Calculated properties

* Ge4Se3S [P-1], H on Se's site, an ordered alloy, on the 2i site with 3 Ge neighbours at a mean 2.57 Å: hybrid DFT (HSE06) (remark: this method missed its lab check) highest stable charge 1 e, lowest stable charge -1 e
* (0001)-oriented α-Al2O3 with a hydroxylated surface (15.3 bridging OH sites/nm²), band of the bend of CH bonded to two C and Ru (mixed with the C-C stretch of CH bonded to two C and Ru; the 2nd highest in wavenumber of 5 such; 2 modes per cell) at the reacting site after the step O-H* + Ru(EtCp)2 → O-Ru(EtCp)* + EtCpH, A_cell = 1.4 nm²: DFT (PBEsol) (remark: such values missed their lab check in r2SCAN+rVV10; the product may have lower forms) harmonic wavenumber (intensity-weighted mean) 1180 cm-1